formula & space group & system & theory & result \\
\hline
NaAgSiS3 & Cc & - & r2SCAN+rVV10 & volume 22.3 Å³/atom \\
hafnium diantimonide & No. 140 & (112) surface plane & r2SCAN+rVV10 & work function 4.56 eV \\
FeNiP & No. 189 & - & r2SCAN & largest atomic moment 1.60 μB; magnetisation 0.00 T; size of the spin polarisation at Fermi level 0.00 %; lead of parallel spins over the best other order -19.6 meV per magnetic atom \\
KNaGe2O5 & No. 14 & - & r2SCAN & hole self-trapping energy 1.04 eV; depth of the self-trapped hole's level 2.30 eV \\